Simulation summary

According to r²SCAN, ScMo₂ (space group P6₃/mmc, no. 194) has a colour CIELAB (L*) of 82, a colour CIELAB (a*) of 4, a colour CIELAB (b*) of 4 and a colour CIELAB (C*) of 6.
At the r²SCAN level, Sc₅S₆ (space group C2/m, no. 12) shows a colour CIELAB (L*) of 34, a colour CIELAB (a*) of 26, a colour CIELAB (b*) of -17 and a colour CIELAB (C*) of 31.
According to r²SCAN, YPt₂In₇ (space group I4/mmm, no. 139) has a colour CIELAB (L*) of 83, a colour CIELAB (a*) of -1, a colour CIELAB (b*) of 5 and a colour CIELAB (C*) of 5.
At the r²SCAN level, SrAu₅Si₂Bi (space group P4/mmm, no. 123) shows a colour CIELAB (L*) of 83, a colour CIELAB (a*) of -3, a colour CIELAB (b*) of -2 and a colour CIELAB (C*) of 3.
At the r²SCAN level, ThCu2 (space group P6/mmm) shows a colour CIELAB (L*) of 87, a colour CIELAB (a*) of -6, a colour CIELAB (b*) of 23 and a colour CIELAB (C*) of 23.
At the r²SCAN level, Ta₄CuB (space group P4/mcc, no. 124) shows a colour CIELAB (L*) of 80, a colour CIELAB (a*) of 2, a colour CIELAB (b*) of 5 and a colour CIELAB (C*) of 6.
According to r²SCAN, ZrCuAu (space group I4mm, no. 107) has a colour CIELAB (L*) of 78, a colour CIELAB (a*) of -2, a colour CIELAB (b*) of 9 and a colour CIELAB (C*) of 9.
At the r²SCAN level, MnSiB (space group P21/m) shows a colour CIELAB (L*) of 75, a colour CIELAB (a*) of -2, a colour CIELAB (b*) of 2 and a colour CIELAB (C*) of 3.
At the r²SCAN level, MgRh3Al2 (space group P-3m1) shows a colour CIELAB (L*) of 77, a colour CIELAB (a*) of 1, a colour CIELAB (b*) of 3 and a colour CIELAB (C*) of 3.
According to r²SCAN, CaZn2Ga4 (space group C2/m) has a colour CIELAB (L*) of 86, a colour CIELAB (a*) of 1, a colour CIELAB (b*) of -3 and a colour CIELAB (C*) of 3.
At the r²SCAN level, CaCuP (space group I4₁md, no. 109) shows a colour CIELAB (L*) of 73, a colour CIELAB (a*) of 1, a colour CIELAB (b*) of 6 and a colour CIELAB (C*) of 6.
According to r²SCAN, Ti₂Co₂Ga (space group Immm, no. 71) has a colour CIELAB (L*) of 81, a colour CIELAB (a*) of -1, a colour CIELAB (b*) of 1 and a colour CIELAB (C*) of 1.